When Si2CN4 (space group Aea2, #41) (-4.5% biaxial strain in the (010) plane, other dimensions held) is calculated with GFN1-xTB (tight binding), the hole effective mass mh* harmonically averaged over directions is 2.252 m₀, the strain energy Es is 44.86 meV atom⁻¹ and the average in-plane stress (tensile positive) is -10.90 GPa.
We ran DFT (LDA) on Cu2BeSiS4 (space group Aem2, #39) (remark: doubtful) and found that its hole effective mass mh* harmonically averaged over directions is 0.912 m₀.
When ZrAu3NaTe4 (space group P-42m, #111) (-2.4% biaxial strain in the (100) plane) is calculated with DFT (r2SCAN), the hole effective mass mh* harmonically averaged over directions is 0.574 m₀, the strain energy Es is 6.857 meV atom⁻¹ and the average in-plane stress (tensile positive) is -1.516 GPa.
When AgYSe2 (space group R-3m, #166) is calculated with LAK (remark: doubtful), the hole effective mass mh* harmonically averaged over directions is 0.386 m₀.
We ran r²SCAN+D4 on C18H10Cl2O2Se2 (space group P21/c, #14) and found that its hole effective mass mh* harmonically averaged over directions is 1.983 m₀.
We ran HSE06+D3 on C20H17N3O3 (space group P1) (at 2 GPa) (remark: doubtful) and found that its hole effective mass mh* harmonically averaged over directions is 3.396 m₀.
We ran r²SCAN+D4 on C16H4Br4N4 (space group P-1, #2) (remark: doubtful) and found that its hole effective mass mh* harmonically averaged over directions is 1.032 m₀.
When Lu2Se3 (space group R-3m) (on the lattice of Lu2S3) is calculated with rev-vdW-DF2, the hole effective mass mh* harmonically averaged over directions is 0.397 m₀ and the median optical transition energy is 4.268 eV.
We ran DFT (r2SCAN) on ordered Hg0.4Cd0.6Te (space group R3m, #160) (remark: doubtful: the gap is so narrow that the bands may be inverted) and found that its hole effective mass mh* harmonically averaged over directions is 0.077 m₀.
We ran r²SCAN+D3(BJ) on PbLa2I2 (space group R-3m, #166) (+1% biaxial strain in the (001) plane, other dimensions held) and found that its hole effective mass mh* harmonically averaged over directions is 0.672 m₀, its median optical transition energy is 2.105 eV, its strain energy Es is 1.626 meV atom⁻¹ and its average in-plane stress (tensile positive) is 0.645 GPa.
When Cd2GeO4 (space group I-42d) is calculated with DFT (PBEsol), the hole effective mass mh* harmonically averaged over directions is 1.685 m₀, the polycrystalline shear modulus in the Voigt-Reuss-Hill approximation is 17.35 GPa, the VRH Young's modulus is 48.48 GPa, the second-order elastic constant C11 is 93.62 GPa and the second-order elastic constant C12 is 76.20 GPa.
When CsPbCO3H (space group P-6m2, #187) (at 3 GPa) is calculated with DFT (r2SCAN), the hole effective mass mh* harmonically averaged over directions is 0.166 m₀.
When TiZrGe2O8 (space group I-4, #82) (-1.2% biaxial strain in the (001) plane) is calculated with optB86b-vdW (remark: doubtful), the hole effective mass mh* harmonically averaged over directions is 1.607 m₀.
When AuLiH2S2 (space group Pm, #6) (at 3 GPa) is calculated with DFT (r2SCAN), the hole effective mass mh* harmonically averaged over directions is 0.336 m₀.
When cubic KCdF3 (space group Pm-3m) is calculated with DFT (r2SCAN) (remark: doubtful), the hole effective mass mh* harmonically averaged over directions is 1.018 m₀.
We ran DFT (PBEsol) on CoMnF6 (space group R-3) (remark: doubtful) and found that its hole effective mass mh* harmonically averaged over directions is 2.705 m₀.